With r²SCAN, we obtain for SrLu2O4 in Cmcm an energy above the convex hull of 33 meV atom⁻¹, a cohesion energy of 6.72 eV atom⁻¹ and a volumetric mass density of 8.45 g/cm3.

With r²SCAN, we obtain for TaCu3TeS3 in R3m an energy above the convex hull of 0.0 meV atom⁻¹, a cohesion energy of 4.48 eV atom⁻¹, a volumetric mass density of 5.61 g/cm3 and a formation energy with SOC of -0.626 eV atom⁻¹.

Calculations on α-MnB2O4 with r2SCAN+U yield an energy above the convex hull of 20 meV atom⁻¹ and a volumetric mass density of 4.00 g/cm3.

Calculations on Sm2C3N6 in C2/m with r²SCAN (remark: 4f levels left out) yield an energy above the convex hull of 0.0 meV atom⁻¹ and a volumetric mass density of 4.68 g/cm3.

With r2SCAN+U, we obtain for NiCuP2O7 in C2 an energy above the convex hull of 19 meV atom⁻¹ and a volumetric mass density of 4.20 g/cm3.

With r²SCAN, we obtain for Sc3VO7 in C2221 an energy above the convex hull of 70 meV atom⁻¹, a cohesion energy of 6.73 eV atom⁻¹ and a volumetric mass density of 4.12 g/cm3.

With r²SCAN, we obtain for the calcium magnesium oxide CaMg3O4 in Cmmm an energy above the convex hull of 97 meV atom⁻¹, a cohesion energy of 5.26 eV atom⁻¹ and a volumetric mass density of 3.51 g/cm3.

Calculations on the strontium palladium oxide Sr2PdO3 in Immm with r²SCAN yield an energy above the convex hull of 0.0 meV atom⁻¹, a cohesion energy of 4.98 eV atom⁻¹ and a volumetric mass density of 6.05 g/cm3. When it is measured, the density is 6.06 g/cm³ (X-ray density, X-ray powder diffraction).